CuGaMn (No. 194), +2.4% biaxial strain in the (11-20) plane
functional: DFT-HSE06
magnetic moment: 1.38 μB per atom

CoFe₂Ni₂Pt (No. 99), -1.6% biaxial strain in the (110) plane
functional: PBEsol+SOC
magnetic moment: 1.44 μB per atom

S₃SeSnV (No. 156), on the lattice of VPtS3Se
functional: rVV10+SOC
magnetic moment: 0.17 μB per atom

Fe₂InSc (No. 225)
functional: PBEsol+SOC
magnetic moment: 0.81 μB per atom

S₃Se₃VZr₂ (No. 1)
functional: BEEF-vdW
magnetic moment: 0.11 μB per atom

GeInMn₂ (No. 123)
functional: SCAN+rVV10
remark: doubtful: it relaxed to a cell whose proportions differ from the given one's by over 8%
magnetic moment: 1.71 μB per atom

Ge₂Ni (No. 225), on the lattice of NiSi2
functional: DFT-r2SCAN
magnetic moment: 0.00 μB per atom

AsBaO₆Rh (No. 149)
functional: DFT (LDA)
magnetic moment: 0.22 μB per atom

F₆SrV (No. 166)
functional: DFT-HSE06
magnetic moment: 0.12 μB per atom

MoVSe2Te2 (P3m1)
functional: DFT-PBEsol
magnetic moment: 0.13 μB per atom

SSe₃SnV (No. 8), on the lattice of ZrSnSSe3
functional: HSE06+D3(BJ)
magnetic moment: 0.17 μB per atom

AlCo₂Cu (No. 69)
functional: DFT (LDA)
magnetic moment: 0.46 μB per atom

OsAlCl6 (R-3m), on the lattice of OsTlCl6
functional: AM05
magnetic moment: 0.12 μB per atom

CrHf₂N₆TiZr₂ (No. 5)
functional: DFT-r2SCAN
remark: not the ground state
magnetic moment: 0.27 μB per atom

CaCoOS (No. 36), +4.5% shear strain between [010] and [100]
functional: HISS
magnetic moment: 0.00 μB per atom

AgCMnSc₂ (No. 123)
functional: DFT-PBEsol
magnetic moment: 0.00 μB per atom